DFT results

At the HSE level, CsLaS2 (R-3m) shows a theoretical bandgap energy of 3.34 eV.

At the MACE-MPA-0 (machine-learned potential) level, the (101) face of As2Co2Sr (I4/mmm) (7.4 Å film) shows an E_surf of 0.94 J m⁻².

According to GGA-PBEsol, the neutral silicon vacancy (site 8 of 9) in Si9Sn (Cm) (30-atom cell, Sn-rich) (remark: doubtful: it includes the strain energy of another functional's geometry) has an energy of formation of 3.63 eV.

According to r²SCAN, the neutral silicon vacancy in GeO8Si2Ti (Immm) (36-atom cell) has a total magnetic moment per cell of 3.999 μ_B.

At the GGA-PBEsol level, Ti2AuCu (P4mm) shows an electronic density of states near the Fermi level (within about 0.2 eV) of 0.555 states/eV per atom and a ⟨v_F⟩ of 3.901 10⁵ m/s.

At the GGA-PBEsol level, the (110) surface of ZrTiSi4 (C2/m) (3.5 Å film) shows a work function of 3.21 eV.

At the r²SCAN level, the (010) face of C3CaCd2N6 (C2/m) (5.3 Å film) shows an E_surf of 0.57 J m⁻².

According to MACE-MPA-0 (machine-learned potential), P substituting for C in CSi7 (P-4m2) (1 in 4) has a substitution energy of -1.66 eV.

At the GGA-PBE level, a neutral Mg vacancy (site 1 of 2) in Mg2Zn3O5 (R3m) (30-atom cell) (remark: doubtful: the moment doesn't fit the electron count, so bands are partly filled on this k-mesh) shows a total magnetic moment per cell of 1.754 μ_B and a maximum spin magnetic moment on a single atom of 0.357 μ_B.

According to GGA-PBEsol, titanium incorporated on the scandium sublattice in InN2Sc (P4/mmm) (1 in 8) has a theoretical max. energy gap near E_F of 0.477 eV and a theoretical highest occupied to lowest unoccupied eigenvalue gap of 0.000 eV.

According to GGA-PBEsol, the (010) face of C3Si5 (Cm) (4.8 Å film) has a work function of 4.73 eV.

At the revPBE level, the (11-20) surface of TaNbMo3 (R3m) (6.8 Å film) shows a work function of 4.19 eV.

At the GGA-PBE level, In3PAsSb (Imm2) (remark: doubtful) shows an elastic Debye temperature θ_D of 224.0 K.

According to GGA-PBE, Al6As3P2Sb (Cm) has an electron effective mass of 0.33 m_0.

At the MS2 level, the (110) surface of Sc3InAlN5 (I4mm) (8.9 Å film) shows an ionization energy of 3.88 eV.

According to revPBE+D3(BJ), a free-standing 2D crystal of AsI6Sb (R3) (2 layers) (remark: doubtful) has a CBM depth below vacuum of 3.79 eV.